DFT results

## CdAg6Al [P-6m2]
HSE06 hybrid DFT results
remark: doubtful: it includes the strain energy of another functional's geometry
enthalpy of formation: 0.0 eV atom⁻¹

## SiGe9 [I-4m2]
r2SCAN meta-GGA results
enthalpy of formation: 0.0 eV atom⁻¹

## Ga5AsSb4 [Cm]
optB88-vdW results
remark: doubtful: it includes the strain energy of another functional's geometry
enthalpy of formation: -0.2 eV atom⁻¹

## BaSrCaAs2 [Cmc21]
r2SCAN meta-GGA results
enthalpy of formation: -1.4 eV atom⁻¹

## L12 NbZn3 [Pm-3m]
RPA@r2SCAN results
enthalpy of formation: -0.2 eV atom⁻¹

## ScMn5 [F-43m]
HSE06 hybrid DFT results
remark: not the ground state; doubtful
enthalpy of formation: 0.2 eV atom⁻¹

## Ge2BiInTe5 [Cm]
DFT (PBEsol) results
enthalpy of formation: -0.1 eV atom⁻¹

## CaRhZn [Imma]
N12 results
enthalpy of formation: -0.4 eV atom⁻¹